SnNb2S6 (space group P-3m1) / r2SCAN+rVV10 (remark: the magnetic order is undecided) / largest atom-resolved magnetic moment 0.45 μB / magnetization 0.10 T / Fermi-level spin polarization magnitude 80 % / E(lowest non-FM order) − E(FM) 0.0 meV per magnetic atom
Co4HY12 (space group P1, #1) / r²SCAN / largest atom-resolved magnetic moment 0.99 μB / magnetization 0.00 T / Fermi-level spin polarization magnitude 1 %